When a two-dimensional (2D) nanosheet of Bi2Te3 (bismuth telluride) is calculated with PBE+D3, the EA is 4.16 eV.

When a two-dimensional (2D) nanosheet of MoSTe is calculated with PBEsol+SOC (remark: doubtful), the EA is 4.81 eV.

We ran HSE06@PBE on a two-dimensional (2D) nanosheet of InTe (indium monotelluride) and found that its EA is 3.70 eV.

We ran DFT (r2SCAN) on a sheet of CoNiO4 (+2% uniaxial strain along a shortest lattice vector) and found that its EA is 7.97 eV.

When a two-dimensional (2D) nanosheet of SnS (tin monosulfide) is calculated with hybrid DFT (HSE06), the EA is 3.42 eV.

We ran DFT-PBE on a two-dimensional (2D) nanosheet of CdBrI (+0.8% in-plane biaxial strain) (remark: doubtful) and found that its EA is 4.13 eV.

When a two-dimensional (2D) nanosheet of PtSSe is calculated with DFT-PBEsol, the EA is 4.43 eV.

We ran DFT-PBEsol on a sheet of MoSSe (remark: doubtful) and found that its EA is 4.32 eV.